Computed values

| formula | case | functional | remark | result |
|---|---|---|---|---|
| CCHCHCHCO(ads) → CCHCHCHC(ads) + O(ads) on the Rh(111) surface | - | harmonic transition-state theory on r²SCAN+rVV10//rev-vdW-DF2 | the same calculation in rev-vdW-DF2 missed its lab check on barriers; the slab's lower magnetic state isn't used | log10 of the forward rate constant in s⁻¹ (200 °C) -2.2; log10 of the forward rate constant in s⁻¹ (300 °C) 0.6; log10 of the forward rate constant in s⁻¹ (400 °C) 2.5; log10 of the backward rate constant in s⁻¹ (300 °C, per site at unit coverages) -2.8 |
| CH3CH(CH3)O(ads) → CH3C(CH3)O(ads) + H(ads) on the Mo(110) surface | - | harmonic transition-state theory on r²SCAN+rVV10//rev-vdW-DF2 | the same calculation in rev-vdW-DF2 missed its lab check on barriers | log10 of the forward rate constant in s⁻¹ (200 °C) 5.6; log10 of the forward rate constant in s⁻¹ (300 °C) 6.9; log10 of the forward rate constant in s⁻¹ (400 °C) 7.8; log10 of the backward rate constant in s⁻¹ (300 °C, per site at unit coverages) 5.5 |
| dissociation of adsorbed Ti(NH)Br3 into adsorbed Ti(NH)Br2 and Br on the N/Ti-terminated TiN(100) surface | - | harmonic transition-state theory on optB88-vdW//rev-vdW-DF2 | the same calculation in rev-vdW-DF2 missed its lab check on barriers | log10 of the forward rate constant in s⁻¹ (200 °C) 6.1; log10 of the forward rate constant in s⁻¹ (300 °C) 7.3; log10 of the forward rate constant in s⁻¹ (400 °C) 8.1; log10 of the backward rate constant in s⁻¹ (300 °C, per site at unit coverages) 10.2 |
| CH3NH2(ads) → CH2NH2(ads) + H(ads) on the Ru(10-11) surface | - | harmonic transition-state theory on RPBE//rev-vdW-DF2 | - | log10 of the forward rate constant in s⁻¹ (200 °C) 5.2; log10 of the forward rate constant in s⁻¹ (300 °C) 6.4; log10 of the forward rate constant in s⁻¹ (400 °C) 7.3; log10 of the backward rate constant in s⁻¹ (300 °C, per site at unit coverages) 5.8; log10 of the reaction probability per collision from the gas (300 °C) -4.2 |
| SiHN(C(CH3)(NCH3))(CH3)* → Me-amd* + SiH* on the Co/Si-terminated CoSi(100) surface | Me-amd: N,N'-dimethylacetamidinate | harmonic transition-state theory on r²SCAN+rVV10//rev-vdW-DF2 | the same calculation in rev-vdW-DF2 missed its lab check on barriers; the slab's lower magnetic state isn't used | log10 of the forward rate constant in s⁻¹ (200 °C) 12.1; log10 of the forward rate constant in s⁻¹ (300 °C) 12.2; log10 of the forward rate constant in s⁻¹ (400 °C) 12.3; log10 of the backward rate constant in s⁻¹ (300 °C, per site at unit coverages) 9.2 |
| the reaction Pt(CH3)(CO)* → Pt(CH3)* + CO* on Pt(111) | - | harmonic transition-state theory on RPBE//rev-vdW-DF2 | - | log10 of the forward rate constant in s⁻¹ (200 °C) 8.9; log10 of the forward rate constant in s⁻¹ (300 °C) 9.6; log10 of the forward rate constant in s⁻¹ (400 °C) 10.1; log10 of the backward rate constant in s⁻¹ (300 °C, per site at unit coverages) 9.6 |
| the reaction AlClF2* → AlF2* + Cl* on Al-terminated Al3Ti(110) | - | harmonic transition-state theory on RPBE//rev-vdW-DF2 | - | log10 of the forward rate constant in s⁻¹ (200 °C) 8.6; log10 of the forward rate constant in s⁻¹ (300 °C) 9.4; log10 of the forward rate constant in s⁻¹ (400 °C) 9.9; log10 of the backward rate constant in s⁻¹ (300 °C, per site at unit coverages) 11.8; log10 of the reaction probability per collision from the gas (300 °C) 0.0 |
| Al(CH3)I* → AlI* + CH3* reaction on aluminum-terminated γ-TiAl(110) | - | harmonic transition-state theory on r²SCAN+rVV10//rev-vdW-DF2 | the same calculation in rev-vdW-DF2 missed its lab check on barriers; the slab's lower magnetic state isn't used | log10 of the forward rate constant in s⁻¹ (200 °C) 7.9; log10 of the forward rate constant in s⁻¹ (300 °C) 8.7; log10 of the forward rate constant in s⁻¹ (400 °C) 9.2; log10 of the backward rate constant in s⁻¹ (300 °C, per site at unit coverages) 11.6 |
| formation of Co(PF3)4* and H* from CoH(PF3)4* on the Al/Co-terminated CoAl(110) slab with PF3 preadsorbed at a surface density of 1.9 nm⁻² | periodic surface cell of 1.6 square nanometres | harmonic transition-state theory on rev-vdW-DF2 | this method missed its lab check on clean surfaces' barriers; the program warned about an electronic state; may be too fast, as any rise to the separated fragments isn't counted | log10 of the forward rate constant in s⁻¹ (200 °C) 9.9; log10 of the forward rate constant in s⁻¹ (300 °C) 10.5; log10 of the forward rate constant in s⁻¹ (400 °C) 10.9; log10 of the reaction probability per collision from the gas (300 °C, if the layer doesn't block it) -1.7 |
| the reaction cyclo[CH2CH2CH2CH2CH2CH2]* → cyclo[CH2CH2CH2CH2CH2CH]* + H* on Si-terminated C54-TiSi2(111) | - | harmonic transition-state theory on r²SCAN+rVV10//rev-vdW-DF2 | the same calculation in rev-vdW-DF2 missed its lab check on barriers | log10 of the forward rate constant in s⁻¹ (200 °C) -2.8; log10 of the forward rate constant in s⁻¹ (300 °C) -0.2; log10 of the forward rate constant in s⁻¹ (400 °C) 1.6; log10 of the backward rate constant in s⁻¹ (300 °C, per site at unit coverages) 0.5; log10 of the reaction probability per collision from the gas (300 °C) -11.9 |
| surface reaction SiH4* + Cl* → SiH3* + HCl* on the Si-terminated NbSi2(10-12) surface | - | harmonic transition-state theory on RPBE//rev-vdW-DF2 | only an estimate, as no saddle converged | log10 of the forward rate constant in s⁻¹ (200 °C, per site at unit coverages) 0.7; log10 of the forward rate constant in s⁻¹ (300 °C, per site at unit coverages) 3.0; log10 of the forward rate constant in s⁻¹ (400 °C, per site at unit coverages) 4.7; log10 of the backward rate constant in s⁻¹ (300 °C, per site at unit coverages) 8.6 |
| reaction CH2CCH* + O* → CH2CC* + OH* on the Cu(111) surface | - | harmonic transition-state theory on optB88-vdW//rev-vdW-DF2 | the same calculation in rev-vdW-DF2 missed its lab check on barriers | log10 of the forward rate constant in s⁻¹ (200 °C, per site at unit coverages) 5.6; log10 of the forward rate constant in s⁻¹ (300 °C, per site at unit coverages) 6.9; log10 of the forward rate constant in s⁻¹ (400 °C, per site at unit coverages) 7.8; log10 of the backward rate constant in s⁻¹ (300 °C, per site at unit coverages) 5.5 |
| dissociation of adsorbed CH2CHC into adsorbed CHCHC and adsorbed H on the Ru/Si-terminated (110) surface of CsCl-type RuSi | - | harmonic transition-state theory on RPBE//rev-vdW-DF2 | - | log10 of the forward rate constant in s⁻¹ (200 °C) -0.9; log10 of the forward rate constant in s⁻¹ (300 °C) 1.6; log10 of the forward rate constant in s⁻¹ (400 °C) 3.3; log10 of the backward rate constant in s⁻¹ (300 °C, per site at unit coverages) 3.9 |
| *WO((CH3)3CN) → *W((CH3)3CN) + *O step on tungsten (110) | - | harmonic transition-state theory on rev-vdW-DF2 | this method missed its lab check on barriers; the saddle has no imaginary mode on a rigid slab; the barrier may be too low, as DFT didn't follow the whole path | log10 of the forward rate constant in s⁻¹ (200 °C) 1.8; log10 of the forward rate constant in s⁻¹ (300 °C) 3.6; log10 of the forward rate constant in s⁻¹ (400 °C) 4.9 |
| dissociation of adsorbed CH3OH into adsorbed CH3O and H on the Ni/Si-terminated NiSi(111) surface | - | harmonic transition-state theory on r²SCAN+rVV10//rev-vdW-DF2 | the same calculation in rev-vdW-DF2 missed its lab check on barriers | log10 of the forward rate constant in s⁻¹ (200 °C) 11.1; log10 of the forward rate constant in s⁻¹ (300 °C) 11.4; log10 of the forward rate constant in s⁻¹ (400 °C) 11.6; log10 of the backward rate constant in s⁻¹ (300 °C, per site at unit coverages) -2.1; log10 of the reaction probability per collision from the gas (300 °C) 0.0 |
| splitting of CH2OH* into CH2* and OH* on the tetragonal WSi2(112) surface with silicon as the outermost layer | - | harmonic transition-state theory on RPBE//rev-vdW-DF2 | - | log10 of the forward rate constant in s⁻¹ (200 °C) 0.7; log10 of the forward rate constant in s⁻¹ (300 °C) 2.7; log10 of the forward rate constant in s⁻¹ (400 °C) 4.1 |
| the reaction CH3I* → CH3* + I* on Al/Ni-terminated NiAl(110) | - | harmonic transition-state theory on rev-vdW-DF2 | this method missed its lab check on barriers | log10 of the forward rate constant in s⁻¹ (200 °C) 8.7; log10 of the forward rate constant in s⁻¹ (300 °C) 9.5; log10 of the forward rate constant in s⁻¹ (400 °C) 10.2; log10 of the backward rate constant in s⁻¹ (300 °C, per site at unit coverages) 1.5; log10 of the reaction probability per collision from the gas (300 °C) -1.4 |
| reaction CH3N(CH3)CHCHN(CH3)CH3* + O* → CH3N(CH3)CHCN(CH3)CH3* + OH* on the Co(0001) surface | - | harmonic transition-state theory on r²SCAN+rVV10//rev-vdW-DF2 | the same calculation in rev-vdW-DF2 missed its lab check on barriers | log10 of the forward rate constant in s⁻¹ (200 °C, per site at unit coverages) 5.9; log10 of the forward rate constant in s⁻¹ (300 °C, per site at unit coverages) 7.1; log10 of the forward rate constant in s⁻¹ (400 °C, per site at unit coverages) 8.1; log10 of the backward rate constant in s⁻¹ (300 °C, per site at unit coverages) 4.8 |
| bond scission step MoNCl* → MoCl* + N* on the Mo/N-terminated (001) facet of β-Mo2N | - | harmonic transition-state theory on optB88-vdW//rev-vdW-DF2 | the same calculation in rev-vdW-DF2 missed its lab check on barriers; the surface itself rearranges | log10 of the forward rate constant in s⁻¹ (200 °C) 3.9; log10 of the forward rate constant in s⁻¹ (300 °C) 5.5; log10 of the forward rate constant in s⁻¹ (400 °C) 6.6; log10 of the backward rate constant in s⁻¹ (300 °C, per site at unit coverages) 8.3 |
| reaction CCHCHCHCHO* + O* → CCHCHCHCO* + OH* on the Ni(111) surface | - | harmonic transition-state theory on optB88-vdW//rev-vdW-DF2 | the same calculation in rev-vdW-DF2 missed its lab check on barriers | log10 of the forward rate constant in s⁻¹ (200 °C, per site at unit coverages) -1.3; log10 of the forward rate constant in s⁻¹ (300 °C, per site at unit coverages) 1.3; log10 of the forward rate constant in s⁻¹ (400 °C, per site at unit coverages) 3.2; log10 of the backward rate constant in s⁻¹ (300 °C, per site at unit coverages) 0.4 |
| the reaction cyclo[CH(SiCl3)CHCHCHCH]* → cyclo[CH(SiCl2)CHCHCHCH]* + Cl* on Ni-terminated δ-Ni2Si(100) (axes b < a < c) | - | harmonic transition-state theory on RPBE//rev-vdW-DF2 | the barrier may be too low, as DFT didn't follow the whole path | log10 of the forward rate constant in s⁻¹ (200 °C) -5.5; log10 of the forward rate constant in s⁻¹ (300 °C) -2.3; log10 of the forward rate constant in s⁻¹ (400 °C) 0.0; log10 of the backward rate constant in s⁻¹ (300 °C, per site at unit coverages) -7.6; log10 of the reaction probability per collision from the gas (300 °C) -14.4 |
| the reaction Ta((CH3)3CN)(NH3)* → Ta((CH3)3CN)(NH2)* + H* on N-terminated ε-TaN(10-11) | - | harmonic transition-state theory on rev-vdW-DF2 | this method missed its lab check on barriers | log10 of the forward rate constant in s⁻¹ (200 °C) 7.9; log10 of the forward rate constant in s⁻¹ (300 °C) 8.7; log10 of the forward rate constant in s⁻¹ (400 °C) 9.3; log10 of the backward rate constant in s⁻¹ (300 °C, per site at unit coverages) -5.9 |
| reaction Al(C2H5)3* → Al(C2H5)2* + C2H5* on Al-terminated θ-CuAl2(001) precovered with 15.7 Al per nm² | periodic surface cell of 1.46 square nanometres | harmonic transition-state theory on r²SCAN+rVV10//rev-vdW-DF2 | the same calculation in rev-vdW-DF2 missed its lab check on clean surfaces' barriers; the surface itself rearranges; no saddle, as the path falls straight to the products; may be too fast, as any rise to the separated fragments isn't counted | log10 of the forward rate constant in s⁻¹ (200 °C) 12.7; log10 of the forward rate constant in s⁻¹ (300 °C) 12.7; log10 of the forward rate constant in s⁻¹ (400 °C) 12.7; log10 of the reaction probability per collision from the gas (300 °C) 0.0 |
| reaction Hf(MeCp)(NH2)* → Hf(MeCp)(NH)* + H* on Hf/N-terminated HfN(100) | - | harmonic transition-state theory on rev-vdW-DF2 | this method missed its lab check on barriers; the program warned about an electronic state; the barrier may be too low, as DFT didn't follow the whole path | log10 of the forward rate constant in s⁻¹ (200 °C) 6.5; log10 of the forward rate constant in s⁻¹ (300 °C) 7.6; log10 of the forward rate constant in s⁻¹ (400 °C) 8.3; log10 of the backward rate constant in s⁻¹ (300 °C, per site at unit coverages) 4.4 |
| splitting of chemisorbed CH3C(O)CHCC into adsorbed CH2C(O)CHCC and a hydrogen adatom on Si-terminated CoSi2(111) | - | harmonic transition-state theory on optB88-vdW//rev-vdW-DF2 | the same calculation in rev-vdW-DF2 missed its lab check on barriers; the surface itself rearranges | log10 of the forward rate constant in s⁻¹ (200 °C) -1.3; log10 of the forward rate constant in s⁻¹ (300 °C) 1.0; log10 of the forward rate constant in s⁻¹ (400 °C) 2.7 |
| SiBr3I* → SiBr3* + I* on the Si-terminated tetragonal MoSi2(112) surface | - | harmonic transition-state theory on optB88-vdW//rev-vdW-DF2 | the same calculation in rev-vdW-DF2 missed its lab check on barriers; an adsorbate has partly split | log10 of the forward rate constant in s⁻¹ (200 °C) 7.4; log10 of the forward rate constant in s⁻¹ (300 °C) 8.3; log10 of the forward rate constant in s⁻¹ (400 °C) 8.9 |
| the reaction Ir(CH2CHCH2)2* + O* → Ir(CH2CHCH2)(CH2CCH2)* + OH* on Ir(211) | - | harmonic transition-state theory on optB88-vdW//rev-vdW-DF2 | the same calculation in rev-vdW-DF2 missed its lab check on barriers | log10 of the forward rate constant in s⁻¹ (200 °C, per site at unit coverages) -5.2; log10 of the forward rate constant in s⁻¹ (300 °C, per site at unit coverages) -2.2; log10 of the forward rate constant in s⁻¹ (400 °C, per site at unit coverages) -0.1; log10 of the backward rate constant in s⁻¹ (300 °C, per site at unit coverages) -2.6 |
| the reaction SiHF* → SiF* + H* on Si-terminated Mo3Si(110) | - | harmonic transition-state theory on RPBE//rev-vdW-DF2 | - | log10 of the forward rate constant in s⁻¹ (200 °C) 9.8; log10 of the forward rate constant in s⁻¹ (300 °C) 10.4; log10 of the forward rate constant in s⁻¹ (400 °C) 10.8 |
| the reaction IrF3* → IrF2* + F* on Al/Ir-terminated IrAl(110) | - | harmonic transition-state theory on rev-vdW-DF2 | this method missed its lab check on barriers; further bonds break past the saddle | log10 of the forward rate constant in s⁻¹ (200 °C) 7.7; log10 of the forward rate constant in s⁻¹ (300 °C) 8.8; log10 of the forward rate constant in s⁻¹ (400 °C) 9.5; log10 of the backward rate constant in s⁻¹ (300 °C, per site at unit coverages) 7.6 |
| the reaction MoOCl4* + H* → MoOCl3* + HCl* on Si-terminated Mo5Si3(110) | - | harmonic transition-state theory on rev-vdW-DF2 | this method missed its lab check on barriers | log10 of the forward rate constant in s⁻¹ (200 °C, per site at unit coverages) -7.6; log10 of the forward rate constant in s⁻¹ (300 °C, per site at unit coverages) -3.8; log10 of the forward rate constant in s⁻¹ (400 °C, per site at unit coverages) -1.1 |
| the reaction Ta(CH3NCH2)(N(CH3)2)* → Ta(N(CH3)2)* + CH3NCH2* on Al-terminated Al3Ta(110) | - | harmonic transition-state theory on rev-vdW-DF2 | this method missed its lab check on barriers; a much lower path may exist | log10 of the forward rate constant in s⁻¹ (200 °C) -6.7; log10 of the forward rate constant in s⁻¹ (300 °C) -3.2; log10 of the forward rate constant in s⁻¹ (400 °C) -0.7; log10 of the backward rate constant in s⁻¹ (300 °C, per site at unit coverages) 7.8 |